DFT results

We ran r2SCAN on a Zn atom (bonded to 4 O; 2.63 Å from the defect) at interstitial H (charge -1; as a hydroxyl; nearest metals Ga at 2.4 Å, Zn at 2.6 Å, In at 2.6 Å, Ga at 3.0 Å and Ga at 3.1 Å) in InGaZnO4 in a low-density amorphous state at 4.75 g/cm³ (remark: not checked against measurements; a learned potential made the glass; metals trap two of the electrons, and in HSE06 such forms are almost never as stable as charge +1; includes a lasting rearrangement of the glass; without the cell's charged background, about 0.2 eV higher per unit of positive charge; with the core hole its sign may differ) and found that its initial-state Zn 1s binding-energy shift (relative to its element's mean in the defect-free film) is 0.36 eV and its initial-state Zn 1s binding-energy shift (relative to the same atom without the defect) is 0.93 eV.